bare TiN(100), reaction [C6H6N]* + RuCpEt(CO)2 → Et* + [C6H6N]Ru(C5H5)(CO)2 (RuCpEt(CO)2 = dicarbonyl(cyclopentadienyl)(ethyl)ruthenium) at a full inhibitor layer of aniline (bound by aniline → C6H6N* + ½ H2; 4.5 per nm²), 1.78 nm² cell
functional: rev-vdW-DF2//r²SCAN+rVV10
remark: not checked against measurements; from a constrained structure, not a true saddle
transition-state energy (relative to the separated reactants): 6.05 eV
activation barrier (from the adsorbed state): 6.46 eV

amorphous HfO$_{2}$ with 6.7 OH per 100 Å² of surface, reaction HfCl4 → HfCl3* + Cl* at a full inhibitor layer of benzoic acid (bound by PhCOOH + OH* → C7H5O2* + H2O; 5.0 per nm²), less one molecule per cell,, cell footprint 1.19 nm²
functional: rev-vdW-DF2//r²SCAN+rVV10
remark: not checked against measurements; one patch of a glass that a learned potential made; the top may be a constrained point on the way into the layer
transition-state energy (relative to the separated reactants): 0.54 eV
shift of the transition-state energy by the inhibitor (inhibited less uninhibited surface, each at its best site): 2.30 eV

clean (0001) facet of Ru, reaction Ru(tmm)(CO)3 → Ru(tmm)(CO)2* + CO* (Ru(tmm)(CO)3 = tricarbonyl(trimethylenemethane)ruthenium) at a full inhibitor layer of 1,2-ethanedithiol (bound by ethanedithiol → C2H5S2* + ½ H2; 3.2 per nm²), cell footprint 1.57 nm²
functional: optB88-vdW//r²SCAN+rVV10
remark: not checked against measurements; from a constrained structure, not a true saddle; the inhibitors move aside, over an unknown barrier; the top may be a constrained point on the way into the layer
transition-state energy (relative to the separated reactants): -0.20 eV
shift of the transition-state energy by the inhibitor (inhibited less uninhibited surface, each at its best site): 2.95 eV